| Compound | Space group | System | Theory | HSE06 adsorption energy of CO [eV] |
|---|---|---|---|---|
| stannite-type CuZn2GaSe4 | - | (001)-oriented surface, slab: large | the study of adsorption in HSE06 (starting from r2SCAN's structures) | -0.10 |
| ZrSe3 | P21/m | (001) surface | the study of adsorption in HSE06 (starting from r2SCAN+rVV10's structures) | 0.01 |
| CdGaSbTe | R3m | (11-20) surface | the study of adsorption in HSE06 (starting from r2SCAN's structures) | -0.19 |
| hexagonal CsNdS2 | P63/mmc | (0001)-oriented surface | the study of adsorption in HSE06 (starting from r2SCAN+rVV10's structures) | -0.20 |
| rhombohedral BiScTe3 | R3m | (11-20)-oriented surface | the study of adsorption in HSE06 (starting from r2SCAN+rVV10's structures) | -0.63 |
| L12 ScPt3 | Pm-3m | (111) surface | the study of adsorption in HSE06 (starting from r2SCAN's structures) | -2.012 |
| trigonal NaBaAgH4 | P3m1 | (11-20)-oriented surface | the study of adsorption in HSE06 (starting from r2SCAN's structures) | -0.21 |
| orthorhombic MgZn2O3 | Imm2 | (010)-oriented surface | the study of adsorption in HSE06 (starting from r2SCAN's structures) | -0.31 |